Calculated properties

## Se-doped AlN (P63mc, 6.25% of N sites substituted, 3.0×10²¹ cm⁻³), periodically doped with neutral impurities, r2SCAN cell parameters from before doping, excluding SOC
TASK on r2SCAN geometries results
remark: not checked against measurements; the structure may be peculiar to so small a cell
computed mean energy of the minority-spin Se p level in the gap (above the valence band edge): 0.070 eV
computed bottom of the minority-spin Se p level in the gap (above the valence band edge): -0.76 eV
computed top of the minority-spin Se p level in the gap (above the valence band edge): 0.55 eV
filling of the minority-spin Se p level in the gap: 100 %
share on Se of the minority-spin Se p level in the gap: 33 %